Simulation summary

formula & space group & system & theory & remark & result \\
\hline
PbS & P63/mmc & Bi substituting for Pb, 1 in 18 & MACE-MPA-0 (machine-learned potential) & - & substitutional energy 0.4 eV \\
MoSSe & Pnnm & atomically thin sheet, 1-layer slab & HSE06+D3 & - & ionization energy 6.0 eV \\
EuKNaNbO$_5$ & P4/nmm & (100) surface plane, t$_{film}$ = 5.6 Å & HSE06 & doubtful: it includes the strain energy of another functional's geometry & surface energy γ 0.8 J/m² \\
ordered Mg$_{0.5}$Hg$_{0.5}$Te & Pmn2$_1$ & - & SCAN+rVV10 & - & CBM effective mass 0.08 m0 \\